Crystal & Symmetry & System & Method & Remark & Result & experimental value \\
\hline
InCu$_{3}$ & Pmmn & - & MACE-MPA-0 (machine-learned potential) & - & formation energy per atom 0.00 eV atom⁻¹ & - \\
Mn$_{2}$Nb$_{5}$Ta$_{5}$ & Pmm2 & 52% unlike-species pairs, Pmm2 ordering & OFR2 & - & density of states within about 0.4 eV of the Fermi energy 1.028 states/eV per atom & - \\
Mo$_{3}$WNb$_{4}$ & P4/mmm & - & r²SCAN & - & volume per atom 16.7 Å^3/atom & - \\
Rb3NbSeTe3 & R3m & - & LDA & - & m$_{h}$* (harmonic average over directions) 0.764 m₀ & - \\
GaFeO$_{4}$ & I4$_{1}$md & ε$_{biax}$ = +1.6% in the (001) plane & OFR2 & - & largest atomic spin magnetic moment 2.124 Bohr magnetons & - \\
Sn$_{2}$Ba$_{7}$Li$_{2}$P$_{12}$O$_{40}$ & P$\bar{1}$ & - & r²SCAN & - & formation energy per atom -2.72 eV atom⁻¹ & - \\
HfTl$_{2}$MgTe$_{4}$ & P4/nbm & - & SCAN & doubtful: it includes the strain energy of another functional's geometry & formation energy per atom -0.61 eV atom⁻¹ & - \\
InScNa$_{2}$Cl$_{6}$ & R3 & 100% unlike-species pairs, R3 ordering & HSE06 & - & calculated bandgap 3.73 eV & - \\
HfCdCu$_{3}$O$_{6}$ & R3m & - & vdW-DF-C09 & - & calculated bandgap 0.00 eV & - \\
WAl$_{2}$O$_{6}$ & P$\bar{3}$1m & - & PET-OMat-S+D3(BJ) (machine-learned potential) & - & modulus of rigidity (Hill average) 168.9 GPa; Hill Young's modulus E$_{H}$ 412.5 GPa; elastic stiffness constant C$_{11}$ 446.6 GPa; elastic stiffness constant C$_{12}$ 138.8 GPa; elastic stiffness constant C$_{13}$ 159.2 GPa; elastic stiffness constant C$_{33}$ 413.5 GPa & - \\
Ga$_{3}$Ir$_{4}$Mg & R$\bar{3}$m & under 8 GPa & PBEsol & - & volume per atom 13.4 Å^3/atom & - \\
Ni$_{10}$Mg$_{2}$As$_{3}$P & C2 & ε$_{biax}$ = +3% in the (010) plane & PBEsol & - & volume per atom 13.1 Å^3/atom & - \\
Pd$_{3}$BaGe & I4mm & - & r²SCAN & - & crystallographic density D$_{x}$ 8.502 g cm⁻³; mean nearest-neighbour distance 2.614 Å; length of lattice vector a 4.351 Å; c-axis length 10.92 Å; d$_{avg}$ (Pd site to first-shell neighbours) 2.695 Å & - \\
Zn$_{6}$IrCaBa & P3m1 & - & LDA+U & - & density of states within about 0.2 eV of the Fermi energy 0.446 states/eV per atom & - \\
BaGe$_{3}$Te$_{4}$ & Pm & - & G0W0+BSE & - & median photon energy hν for optical transitions 2.693 eV & - \\
MgCd$_{3}$S$_{4}$ & R$\bar{3}$m & - & PBEsol & - & conduction-band effective mass 0.24 m₀ & - \\
Cu$_{3}$Mg$_{2}$Ba & P4/mmm & - & HSE06 & - & calculated bandgap 0.00 eV & - \\
AlInPAs & Pmm2 & +3% strain applied along the [001] axis & PBEsol & - & E$_{strained}$ − E$_{unstrained}$ 4.247 meV/atom; σ$_{uniaxial}$ (tensile > 0) 1.972 GPa & - \\
TiAgAl3 & P3m1 & at 10 GPa & r²SCAN & - & length of lattice vector a 4.205 Å; c-axis length 5.391 Å; crystallographic density D$_{x}$ 4.760 g cm⁻³; mean nearest-neighbour distance 2.554 Å; smallest first-neighbour distance of aluminum 2.502 Å; longest center-to-vertex distance in the Al coordination polyhedron 3.014 Å & - \\
Ba3Sr3Zn2CdGe3 & Imm2 & - & HSE06 & - & formation energy per atom -0.40 eV atom⁻¹ & - \\
Ag$_{4}$FeY$_{5}$ & P4/mmm & - & PBEsol & - & crystallographic density D$_{x}$ 7.018 g cm⁻³; mean nearest-neighbour distance 3.042 Å; length of lattice vector a 3.483 Å; c-axis length 18.18 Å; d$_{avg}$ (Y site to first-shell neighbours) 3.249 Å & - \\
ZnBiPTe & R$\bar{3}$m & ε$_{biax}$ = +0.5% in the (0001) plane & HSE06+D3 & - & length of lattice vector a 4.151 Å; c-axis length 41.68 Å; crystallographic density D$_{x}$ 6.935 g cm⁻³; mean nearest-neighbour distance 2.741 Å; smallest first-neighbour distance of bismuth 2.989 Å; longest center-to-vertex distance in the Bi coordination polyhedron 3.073 Å & - \\
rutile SnO$_{2}$ & P4$_{2}$/mnm & ε$_{biax}$ = +3% in the (100) plane & r²SCAN & - & conduction-band effective mass 0.19 m₀ & unstrained SnO2 (P42/mnm): electron mass 0.3 m_e (density-of-states) \\
Mo$_{2}$TaSe$_{6}$ & Cm & - & rev-vdW-DF2 & - & density of states within about 0.2 eV of the Fermi energy 0.417 states/eV per atom & - \\
Sn$_{2}$PbBaO$_{6}$ & Pmm2 & ε$_{biax}$ = -1.5% in the (010) plane & r²SCAN & - & length of lattice vector a 4.059 Å; b 8.309 Å; c-axis length 4.057 Å; crystallographic density D$_{x}$ 8.227 g cm⁻³; mean nearest-neighbour distance 2.170 Å; smallest first-neighbour distance of lead 2.565 Å & - \\
BiN$_{2}$F$_{5}$ & Immm & - & PET-MAD-S 1.6+D3(BJ) (machine-learned potential) & - & volume per atom 18.2 Å^3/atom & - \\
ZnCd$_{2}$SSe$_{2}$ & Cmc2$_{1}$ & +1.2% strain applied along the [100] axis & PBEsol & - & calculated bandgap 0.92 eV & - \\
Sn$_{4}$MgS$_{2}$Te$_{3}$ & I4/mmm & - & r²SCAN & doubtful: the gap is so narrow that the bands may be crossed or inverted & calculated lowest direct band-gap energy E$_{dir}$ 0.358 eV & - \\
CuRb$_{4}$CsSb$_{2}$ & R$\bar{3}$m & applied [0001]–[1$\bar{1}$00] shear of +0.75% & HSE06 & - & calculated bandgap 1.33 eV & - \\
C$_{26}$H$_{10}$N$_{4}$ & P$\bar{1}$ & under 2 GPa & r²SCAN50 & doubtful: the k-mesh, or the interpolation on it, may be too coarse & calculated bandgap 2.42 eV & - \\
Te$_{3}$As$_{4}$ & R$\bar{3}$m & ε$_{biax}$ = +1.2% in the (0001) plane & SCAN+rVV10 & - & density of states within about 0.2 eV of the Fermi energy 0.110 states/eV per atom; E$_{strained}$ − E$_{unstrained}$ 2.452 meV/atom; mean biaxial stress (tension positive) 1.317 GPa & - \\
Fe2RuNi2Cu & C2 & spins parallel & BEEF-vdW & - & magnetic moment 0.81 Bohr magnetons per atom & - \\